DFT results

1. HfPdGa2 [P4/mmm]: r2SCAN average Bader volume of Hf 13.8 Å³, average Bader volume of Pd 19.4 Å³, average Bader volume of Ga 16.2 Å³
2. BaPbOS [Pca2_1]: r2SCAN+rVV10 average Bader volume of Ba 26.6 Å³, average Bader volume of Pb 30.4 Å³, average Bader volume of O 18.2 Å³, average Bader volume of S 30.1 Å³
3. Ag3AmF7 [Cm]: r2SCAN average Bader volume of Ag 20.7 Å³, average Bader volume of Am 15.8 Å³, average Bader volume of F 14.1 Å³
4. Y7FeBr12 [P-1]: r2SCAN+rVV10 average Bader volume of Y 16.5 Å³, average Bader volume of Fe 31.7 Å³, average Bader volume of Br 37.7 Å³